Calculated properties

rev-vdW-DF2 predicts that CH3CH2OH(ads) → CH2CH2OH(ads) + H(ads) on Mo(110) at a N(CH3)2 precoverage of 4.5 nm⁻² (1.12 nm² cell) (remark: this method missed its lab check on clean surfaces' barriers; the layer rearranges into a higher form than its reference, and a lower one may exist; it binds differently on the clean surface) has a coverage-induced shift of the transition-state energy from its clean-surface value, both relative to the gas phase of 0.95 eV.